DFT results

ordered Al0.75In0.25P [P-43m]; r2SCAN meta-GGA; atomic volume: 22 Å³ per atom
Zn3S2Se [P3m1], neutral S-on-Zn antisite (site 5 of 6), 36-atom cell, from the pure elements; GGA-PBEsol; E_form: 3.3 eV